Simulation summary

* Co8RhPt (P4/m): PBEsol calculated VBM–CBM gap 0.00 eV